DFT results

With r²SCAN+rVV10, we obtain for the ZnAl2GeN4(103) surface [I-42m] a surface formation energy of 2.87 J/m^2.

Calculations on the LaNi2In2(103) surface [P4/nmm] (spin-restricted) with DFT (r2SCAN) yield a surface formation energy of 1.11 J/m^2.

Calculations on the V5C2(30-1) surface [C2/c] with DFT (r2SCAN) yield a surface formation energy of 2.96 J/m^2.

Calculations on the (21-31) surface of Ta3N [P6322] with DFT (r2SCAN) yield a surface formation energy of 2.80 J/m^2.

Calculations on the Pd2Cu5Ga(111) surface [P4/mmm] with DFT (r2SCAN) yield a surface formation energy of 1.60 J/m^2.

Calculations on the Ni4Si(010) surface [Cmmm] with DFT (r2SCAN) yield a surface formation energy of 2.43 J/m^2.

With DFT (r2SCAN), we obtain for the Fe5Co(111) surface [Cmmm] a surface formation energy of 2.76 J/m^2.

With r²SCAN+rVV10, we obtain for the antiperovskite Mg3SbN(110) surface a surface formation energy of 1.24 J/m^2.

With DFT (r2SCAN), we obtain for the In2AlP3(132) surface [Imm2] a surface formation energy of 0.82 J/m^2.

Calculations on the Ni3ZnB2(201) surface [C2/m] (spin-restricted) with DFT (r2SCAN) yield a surface formation energy of 2.02 J/m^2.

With DFT (r2SCAN), we obtain for the CuAlGeS4(110) surface [I-4] a surface formation energy of 0.63 J/m^2.

Calculations on the (01-12) surface of ZnInAsTe [R3m] with r²SCAN+rVV10 (remark: may be polar) yield a surface formation energy of 0.76 J/m^2.

With r²SCAN+rVV10, we obtain for the Sc3BO6(221) surface [Cmc2_1] a surface formation energy of 1.45 J/m^2.

Calculations on the Cs3AuO(11-20) surface [P6_3/mmc] with DFT (r2SCAN) yield a surface formation energy of 0.14 J/m^2.

Calculations on the (14-50) surface of In6Pb [R-3] with DFT (r2SCAN) yield a surface formation energy of 0.35 J/m^2.

With DFT (r2SCAN), we obtain for the FeNiAl5(130) surface [Cmcm] (spin-restricted) a surface formation energy of 1.66 J/m^2.

With r²SCAN+rVV10, we obtain for the KAuO2(010) surface [Pmmm] a surface formation energy of 0.45 J/m^2.

Calculations on the Ni4Zn3Ge(112) surface [I4/mmm] (spin-restricted) with DFT (r2SCAN) yield a surface formation energy of 1.62 J/m^2.

With DFT (r2SCAN), we obtain for the Bi4O4Se3(201) surface [Cm] a surface formation energy of 0.44 J/m^2.

With r²SCAN+rVV10, we obtain for the (001) surface of orthorhombic CaTiO3 [Pnma] a surface formation energy of 1.35 J/m^2.

With DFT (r2SCAN), we obtain for the TlLaS2(0001) surface [R-3m] a surface formation energy of 0.17 J/m^2.

Calculations on the La4SiO2(0001) surface [R-3m] with DFT (r2SCAN) yield a surface formation energy of 0.74 J/m^2.

With DFT (r2SCAN), we obtain for the Fe7Ni2(01-11) surface [P-3m1] a surface formation energy of 2.51 J/m^2.

With DFT (r2SCAN), we obtain for the AgCu2PS4(001) surface [I-42m] (remark: may be polar) a surface formation energy of 0.84 J/m^2.